Calculated properties

[r2SCAN] WSiGe (No. 65), (010)-oriented surface, film thickness 11.9 Å: work function = 4.4 eV
[PBE+D3] In₂AlSe₃, sheet (remark: doubtful: it includes the strain energy of another functional's geometry): heat of formation = -0.6 eV/atom
[PBEsol] Tl₃AsSeS₂ (No. 8): average electron effective mass = 0.27 m_0
[rev-vdW-DF2] TiSn₂S₃Se₃ (No. 156), Bi dopant on a Sn site (Bi_Sn) (next to 3 S and 3 Se), doped with 25% bismuth: near-Fermi-level density of states (DOS, window half-width ≈ 0.4 eV) = 0.276 states/eV per atom
[PBEsol] In3AsSb2 (P3m1), neutral As vacancy, 24-atom cell, from the pure elements: formation energy E_f = 2.0 eV
[r2SCAN] half-Heusler YAuSn (remark: doubtful: the gap is so narrow that the bands may be crossed or inverted): theoretical VBM–CBM gap = 0.1 eV
[PBE] Au5Sn (R32), Sb substituting for Sn, 1 in 4 (remark: doubtful): near-Fermi-level density of states (DOS, window half-width ≈ 0.4 eV) = 0.248 states/eV per atom
[PBEsol] Pb₄TeSSe₂ (No. 139): bulk modulus = 52 GPa
[PBE] marcasite-type RuP₂, Co dopant on a Ru site (Co_Ru), 1 of 8 replaced: cell parameter a = 5.117 Å, unit cell dimension b = 5.889 Å, unit-cell parameter c = 2.894 Å, average distance from the dopant site to its 6 nearest neighbors = 2.310 Å, relative change in mean atomic volume = -1.219 %
[r2SCAN] ordered Ga₀.₅Al₀.₅As (No. 8), neutral vacancy on the As sublattice (V_As) (site 6 of 6), 36-atom cell, chemical potentials of the pure elements: formation energy E_f = 3.8 eV
[SevenNet-l3i5 (machine-learned potential)] BaSrCuO3 (Pmmn): cell volume per atom = 16 Å^3/atom
[SevenNet-l3i5 (machine-learned potential)] RuAl (R-3m), Sn substituting for Al, under -1.5% of biaxial strain in the (111) plane, 1 in 16: substitution energy = 1.6 eV